DFT results

TASK on r2SCAN geometries predicts that sulfur-doped P6₃mc InN with 2.78% substitution on the nitrogen sublattice (8.9×10²⁰ dopant atoms/cm³) (regularly spaced neutral dopants, constrained to the pristine r2SCAN cell, no SO coupling) (remark: the same calculation in HSE06 missed its lab check) has an optical effective mass along c (undoped host with as many electrons in rigid bands) of 0.367 m_e and an optical effective mass perpendicular to c (undoped host with as many electrons in rigid bands) of 0.403 m_e.
TASK on r2SCAN geometries gives Si3Ge (space group P-4m2) in which Zn replaces 2.08% of the Si atoms (7.5×10²⁰ cm⁻³) (chemically ordered alloy, neutral supercell dopants, site coordinated by 2 Si + 2 Ge, host r2SCAN lattice constants, mm2 site symmetry, SOC neglected) (remark: the same calculation in HSE06 missed its lab check; another form is close in energy, and other methods may prefer it) an optical effective mass along c (undoped host with as many holes in rigid bands) of 0.344 m_e and an optical effective mass perpendicular to c (undoped host with as many holes in rigid bands) of 0.343 m_e.
TASK on r2SCAN+rVV10 geometries gives 2H-MoS2 (P63/mmc) with Zr on 12.5% of the Mo sites (2.3×10²¹ cm⁻³) (bulk layered crystal, periodic array of neutral dopants, at the undoped r2SCAN+rVV10 lattice, no spin-orbit coupling) (remark: the same calculation in HSE06 missed its lab check) an optical effective mass along c (undoped host with as many holes in rigid bands) of 1.73 m_e and an optical effective mass perpendicular to c (undoped host with as many holes in rigid bands) of 0.889 m_e.
HSE06 on r2SCAN geometries gives α-Ga2O3 (R-3c) with Si/(Si+Ga) = 3.12% (1.3×10²¹ cm⁻³) (regularly spaced neutral dopants, constrained to the pristine r2SCAN cell, no SO coupling) (remark: this method missed its lab check) an optical effective mass along c (undoped host with as many electrons in rigid bands) of 0.439 m_e and an optical effective mass perpendicular to c (undoped host with as many electrons in rigid bands) of 0.414 m_e.